{"formula": "Mg8 Se1 Te7", "sg": "Pmm2, orthorhombic", "case": "+4.5% uniaxial strain along [010]", "xc": "r2SCAN", "mean electron mass [m_e]": 0.23}
{"formula": "Li1 Po2 Y1", "sg": "R-3m, rhombohedral", "xc": "TM", "mean electron mass [m_e]": 0.37}
{"formula": "CTe2", "sg": "Pbcn", "case": "+2.4% biaxial strain in the (001) plane", "xc": "r²SCAN+D3(BJ)", "remark": "doubtful", "mean electron mass [m_e]": 0.85}
{"formula": "rhombohedral Lu6MoO12", "sg": "R-3, rhombohedral", "xc": "rSCAN", "remark": "doubtful", "mean electron mass [m_e]": 2.86}
{"formula": "β-tin monosulfide", "sg": "Cmcm, orthorhombic", "case": "-1% biaxial strain in the (010) plane", "xc": "optB88-vdW", "remark": "doubtful: the gap is so narrow that the bands may be inverted", "mean electron mass [m_e]": 0.22, "measured": "unstrained SnS (orthorhombic, Pnma): electron mass 0.45 m_e (density-of-states)"}
{"formula": "BaRa2Ga3Si3H3", "sg": "R3", "xc": "LAK", "mean electron mass [m_e]": 0.40}
{"formula": "O1 Se1 Sn1", "sg": "P3_1, trigonal", "case": "+0.5% biaxial strain in the (0001) plane", "xc": "r2SCAN", "mean electron mass [m_e]": 0.29}
{"formula": "corundum-type indium sulfide", "case": "+1.8% shear strain between [11-20] and [1-100]", "xc": "r2SCAN", "mean electron mass [m_e]": 0.10}